Calculated properties

When a dilute Ga impurity in Co2Si-type Ni<sub>2</sub>Ge is calculated with r²SCAN (remark: it replaces Ge), the heat of solution at saturation is -0.07 eV and the change of volume is -0.5 Å³ per solute atom.